Simulation summary

Formula, Case, Theory, Remark, Isotropic component of the boron-11 hyperfine interaction [MHz], A_dip(¹¹B) (A∥ = A_iso + 2A_dip) [MHz]
cubic boron nitride, "C_{B}–C_{B}, charge +1, spin 1/2, about Cs symmetry, nucleus: B with 4 N at 1.55 to 1.57 Å, 2.35 Å from the atom with the most spin, mean of 2 alike", HSE06, in a test radical the isotropic part was over 25% off the all-electron value, 19.1, 1.56